Calculated properties

Cs2La2ZnCdSe6 [Amm2] by PET-OMat-S+D3(BJ) (machine-learned potential) → compression modulus 22 GPa